DFT results

Crystal, Space group, Method, Volume [Å^3/atom]
tetragonal ordered Mg2.5Zn0.5Ag2, P4/mmm, r2SCAN+rVV10, 18
orthorhombic rubidium aluminum sulfide RbAlS2, Ama2, HSE06, 32
orthorhombic ordered Si0.5Ge0.25Sn0.25, Ama2, r²SCAN, 24
monoclinic Ba-Ca-Zn-Sn compound Ba3CaZn4Sn4, C2/m, PBEsol, 29
Ir4Sb4Se3S, R3, PBEsol, 19
tetragonal AuNaKAsO4, I-4, optB86b-vdW, 15
monoclinic SnGeC3Si7, Cm, PET-OMat-S (machine-learned potential), 16
trigonal Ga3Ni9B2C, P-3m1, HSE06, 11